Task: estimate the optB88-vdW result for ordered TiMo0.5W0.5S4 in No. 6 (remark: doubtful: it includes the strain energy of another functional's geometry).
Answer: energy of mixing from TiMoS4 and TiWS4 in the R3m structure -1.890 meV/atom